Task: estimate the r²SCAN result for the neutral palladium vacancy (VPd) (site 8 of 8) in Pd4Au2Ag (space group P1) (periodic cell with 28 atoms).
Answer: mean outward NN displacement Δr around the defect -0.027 Å and largest atomic shift in the host crystal 0.064 Å

Q: What does r²SCAN give for a neutral Zr vacancy (site 1 of 2) in MgZr6Sn (space group P-6m2) (24-atom cell)?
A: The mean outward NN displacement Δr around the defect is -0.029 Å and the largest atomic shift in the host crystal is 0.133 Å.

Q: What does r²SCAN give for the neutral oxygen vacancy (VO) (next to 1 Hf and 2 Sn) in HfSnO4 (space group I-4m2) (periodic cell with 30 atoms)?
A: The mean outward NN displacement Δr around the defect is -0.089 Å and the largest atomic shift in the host crystal is 0.246 Å.

Task: estimate the r²SCAN result for the neutral lutetium vacancy (VLu) (site 2 of 2) in Lu2Te3 (space group Fddd) (periodic cell with 40 atoms).
Answer: mean outward NN displacement Δr around the defect 0.006 Å and largest atomic shift in the host crystal 0.107 Å

Task: estimate the r²SCAN result for a neutral Ta vacancy (6-fold site) in Ta4B3Sn (space group P63/mmc) (48-atom cell).
Answer: mean outward NN displacement Δr around the defect -0.042 Å and largest atomic shift in the host crystal 0.111 Å

Q: What does HSE06 give for the neutral oxygen vacancy (VO) (site 2 of 5) in Mg2AsPO7 (space group Cm) (periodic cell with 55 atoms)?
A: The mean outward NN displacement Δr around the defect is -0.390 Å and the largest atomic shift in the host crystal is 0.496 Å.

Q: What does r²SCAN give for a neutral indium-on-strontium antisite (InSr) in Sr2Mg5In3 (space group P-4m2) (periodic cell with 30 atoms)?
A: The mean outward NN displacement Δr around the defect is -0.052 Å and the largest atomic shift in the host crystal is 0.288 Å.

Q: What does r²SCAN give for a neutral Ru vacancy (site 3 of 5) in Ru5Rh4Pt (space group Pm) (40-atom cell)?
A: The mean outward NN displacement Δr around the defect is -0.023 Å and the largest atomic shift in the host crystal is 0.039 Å.

Task: estimate the r²SCAN result for a neutral Nb vacancy (site 3 of 5) in Nb11W (space group Immm) (36-atom cell) (remark: doubtful: the result may have an error that comes from the set-up or the analysis).
Answer: mean outward NN displacement Δr around the defect -0.044 Å

Task: estimate the r²SCAN result for a neutral vanadium-on-niobium antisite in TiNbV4 (space group F-43m) (periodic cell with 24 atoms).
Answer: mean outward NN displacement Δr around the defect -0.043 Å and largest atomic shift in the host crystal 0.057 Å

Q: What does r²SCAN give for the neutral arsenic vacancy (VAs) (next to 3 Al and 1 Ga) in Ga3Al3N4As2 (space group P3m1) (periodic cell with 36 atoms)?
A: The mean outward NN displacement Δr around the defect is -0.380 Å and the largest atomic shift in the host crystal is 0.452 Å.

Task: estimate the r²SCAN result for the neutral strontium vacancy (VSr) (next to 3 Se and 3 Te) in Sr3SeTe2 (space group P-3m1) (periodic cell with 24 atoms).
Answer: mean outward NN displacement Δr around the defect 0.084 Å and largest atomic shift in the host crystal 0.156 Å

Q: What does r2SCAN+rVV10 give for the neutral selenium vacancy (VSe) (site 3 of 5) in WMo3Se5Te3 (space group Pm) (periodic cell with 24 atoms)?
A: The mean outward NN displacement Δr around the defect is -0.053 Å and the largest atomic shift in the host crystal is 0.071 Å.

Task: estimate the r²SCAN result for a neutral lanthanum-on-gallium antisite (LaGa) (site 3 of 3) in La2Pd3Ga4Sn (space group P-4m2) (periodic cell with 30 atoms).
Answer: mean outward NN displacement Δr around the defect 0.167 Å and largest atomic shift in the host crystal 0.611 Å

Q: What does r²SCAN give for the neutral phosphorus vacancy (VP) in B6N5P (space group Pmm2) (periodic cell with 48 atoms)?
A: The mean outward NN displacement Δr around the defect is -0.131 Å and the largest atomic shift in the host crystal is 0.435 Å.

Q: What does r²SCAN give for a neutral rhodium-on-copper antisite (RhCu) (site 1 of 3) in Mg4RhCu3 (space group P4/mmm) (periodic cell with 32 atoms)?
A: The mean outward NN displacement Δr around the defect is -0.015 Å and the largest atomic shift in the host crystal is 0.059 Å.

Q: What does r²SCAN give for a neutral silicon-on-carbon antisite (SiC) (site 2 of 4) in Ti3Ta4SiC4 (space group P3m1) (periodic cell with 48 atoms)?
A: The mean outward NN displacement Δr around the defect is 0.150 Å and the largest atomic shift in the host crystal is 0.160 Å.

Task: estimate the r²SCAN result for the neutral molybdenum vacancy (VMo) in W2MoN3 (space group P1) (periodic cell with 36 atoms).
Answer: mean outward NN displacement Δr around the defect 0.032 Å and largest atomic shift in the host crystal 0.105 Å

Task: estimate the r²SCAN result for the neutral arsenic vacancy (VAs) (site 3 of 3) in Ga3Al4As7 (space group R3) (periodic cell with 28 atoms).
Answer: mean outward NN displacement Δr around the defect -0.231 Å and largest atomic shift in the host crystal 0.249 Å

Q: What does r²SCAN give for the neutral zinc vacancy (VZn) (8-fold site) in Y3Zn9Al2 (space group C2/m) (periodic cell with 28 atoms)?
A: The mean outward NN displacement Δr around the defect is -0.037 Å and the largest atomic shift in the host crystal is 0.051 Å.

Q: What does r²SCAN give for a neutral nitrogen-on-carbon antisite (NC) in Hf2Nb2CN3 (space group P2/m) (periodic cell with 32 atoms)?
A: The mean outward NN displacement Δr around the defect is 0.012 Å and the largest atomic shift in the host crystal is 0.043 Å.

Q: What does r²SCAN give for a neutral Au vacancy in Pd5AuIn2 (space group I4/mmm) (32-atom cell)?
A: The mean outward NN displacement Δr around the defect is -0.050 Å and the largest atomic shift in the host crystal is 0.095 Å.

Q: What does r²SCAN give for a neutral O vacancy (site 2 of 4) in AgNiSO4F (space group P-1) (32-atom cell)?
A: The mean outward NN displacement Δr around the defect is -0.073 Å and the largest atomic shift in the host crystal is 0.339 Å.

Q: What does r²SCAN give for the neutral silicon vacancy (VSi) (site 3 of 3) in Ca2Pt3ZnSi4 (space group P-4m2) (periodic cell with 40 atoms)?
A: The mean outward NN displacement Δr around the defect is -0.084 Å and the largest atomic shift in the host crystal is 0.576 Å.

Task: estimate the r²SCAN result for the neutral aluminum vacancy (VAl) (4-fold site) in Sr2AuZn4Al3 (space group P-4m2) (periodic cell with 40 atoms).
Answer: mean outward NN displacement Δr around the defect -0.047 Å and largest atomic shift in the host crystal 0.114 Å

Task: estimate the r²SCAN result for a neutral titanium-on-aluminum antisite (TiAl) (6-fold site) in Ti3Al3Si2C4 (space group P-3m1) (periodic cell with 48 atoms).
Answer: mean outward NN displacement Δr around the defect -0.004 Å

Task: estimate the r2SCAN+D3(BJ) result for a neutral sulfur-on-molybdenum antisite (SMo) (next to 4 S and 2 Se) in Nb2Mo3S7Se3 (space group Cm) (periodic cell with 45 atoms).
Answer: mean outward NN displacement Δr around the defect 0.089 Å and largest atomic shift in the host crystal 0.166 Å

Q: What does GGA-PBEsol give for a neutral iron-on-palladium antisite (FePd) (next to 4 Fe and 8 Pd) in FePd7 (space group I4/mmm) (periodic cell with 32 atoms)?
A: The mean outward NN displacement Δr around the defect is -0.032 Å and the largest atomic shift in the host crystal is 0.055 Å.

Task: estimate the r²SCAN result for the neutral germanium vacancy (VGe) (site 5 of 9) in SnGe9Si6 (space group R3m) (periodic cell with 48 atoms).
Answer: mean outward NN displacement Δr around the defect -0.343 Å and largest atomic shift in the host crystal 0.367 Å

Q: What does r²SCAN give for the neutral lanthanum vacancy (VLa) in SrLa2AlO (space group P4/mmm) (periodic cell with 30 atoms)?
A: The mean outward NN displacement Δr around the defect is 0.110 Å and the largest atomic shift in the host crystal is 0.282 Å.

Q: What does r²SCAN give for a neutral Zr vacancy (site 2 of 3) in Zr3Ti4NiSi8 (space group Pm) (32-atom cell)?
A: The mean outward NN displacement Δr around the defect is -0.033 Å and the largest atomic shift in the host crystal is 0.112 Å.

Q: What does r²SCAN give for the neutral barium vacancy (VBa) (next to 9 Ba, 2 In and 2 Mg) in Ba6Mg2In (space group Fmmm) (periodic cell with 27 atoms)?
A: The mean outward NN displacement Δr around the defect is -0.018 Å and the largest atomic shift in the host crystal is 0.638 Å.